compound	case	method	remark	result
a free-standing (100) film of 6 cation layers cut from antipolar orthorhombic (Pbca) ZrO2	indexed on a 10.1 × 5.3 × 5.1 Å cell, with 1 × (O added as a peroxide) on each face per 27 Å² cell	LDA on r2SCAN+rVV10 geometries	not checked against measurements	E$_{surf}$ (mean of both faces, relative to the crystal and free O2 at 0 K) 1.95 J m⁻²; energy above the monoclinic bulk (space group P21/c), with O$_2$ referenced to the free molecule at 0 K 567.8 meV per cation; energy of the uncleaved crystal above the bulk monoclinic phase (space group P21/c) 26.4 meV per cation; adsorption energy per O atom as peroxide, relative to the bare film and O$_2$ (negative if favorable) -0.007 eV; size of the vacuum-level shift from one face to the other 0.00 eV
free-standing (112) slab of tetragonal (P42/nmc) Hf$_{0.5}$Zr$_{0.5}$O$_2$ with 8 cation layers	indexing cell: 3.6 × 3.6 × 5.2 Å, cation order: alternating Hf/Zr planes, HCl coverage: 3 per 37 Å² cell on each face	PBEsol on r2SCAN+rVV10 geometries	not checked against measurements; it may have no barrier to the lower form; only metastable	E$_{surf}$ (mean of both faces, relative to the crystal and free HCl at 0 K) -0.29 J m⁻²; energy above the monoclinic bulk (space group P21/c), with HCl referenced to the free molecule at 0 K 22.8 meV per cation